Simulation summary

## FeCoAl2(1 1 0) slab in Fm-3m, #225, film 6.0 angstroms in thickness
SevenNet-0 (machine-learned potential) results
surface energy per unit area: 1.99 J/m²

## BaMg2Ag2Ga2(11-20) slab in R-3m, #166, film 11.3 angstroms in thickness
PET-OMat-S (machine-learned potential) results
surface energy per unit area: 0.64 J/m²

## YNiGa in Pnma, (010) surface, 8.5 Å film
HSE results
remark: doubtful: it includes the strain energy of another functional's geometry
surface energy per unit area: 1.38 J/m²

## Pd3AuSb8 in R-3, (0001) surface, 11.3 Å film
r²SCAN+SOC results
remark: doubtful: it includes the strain energy of another functional's geometry
surface energy per unit area: 0.91 J/m²

## Sc6Cu5Zn in Cmmm, (010) surface, 13.7 Å film
GGA-PBEsol results
surface energy per unit area: 1.41 J/m²

## MgHg2SSe2(0 1 0) slab in Cmc21, #36, film 7.3 angstroms in thickness
r²SCAN results
surface energy per unit area: 0.29 J/m²

## YRh2Ga2(1 0 0) slab in P4/nmm, #129, film 4.2 angstroms in thickness
HISS results
remark: doubtful: it includes the strain energy of another functional's geometry
surface energy per unit area: 1.50 J/m²

## SrGeN2 in I-42d, (110) surface, 4.0 Å film
GGA-PBEsol results
surface energy per unit area: 1.16 J/m²

## PtAg5(1 1 0) slab in P4/mmm, #123, film 4.0 angstroms in thickness
MACE-MPA-0 (machine-learned potential) results
surface energy per unit area: 0.97 J/m²

## ScAuIn(10-10) slab in P63/mmc, #194, film 12.4 angstroms in thickness
r²SCAN+D3(BJ)-ATM results
remark: doubtful: it includes the strain energy of another functional's geometry
surface energy per unit area: 1.50 J/m²

## ScHfAg in Pnma, (001) surface, 12.0 Å film
HSE results
remark: doubtful: it includes the strain energy of another functional's geometry
surface energy per unit area: 2.18 J/m²

## Ni3Ga2Al in P-3m1, (11-20) surface, 8.1 Å film
HSEsol results
remark: doubtful: it includes the strain energy of another functional's geometry
surface energy per unit area: 1.64 J/m²

## CsKS in P4/nmm, (100) surface, 15.1 Å film
HSEsol results
remark: doubtful: it includes the strain energy of another functional's geometry
surface energy per unit area: 0.23 J/m²

## Ti2CrRh in P4/mmm, (110) surface, 10.6 Å film
LDA results
remark: doubtful
surface energy per unit area: 2.83 J/m²

## ScCo6Ge4Si2(10-11) slab in P6/mmm, #191, film 7.4 angstroms in thickness
GGA-PBEsol results
surface energy per unit area: 1.99 J/m²

## NbAu2Zn3 in P4/mmm, (110) surface, 8.1 Å film
HISS results
remark: doubtful: it includes the strain energy of another functional's geometry
surface energy per unit area: 1.40 J/m²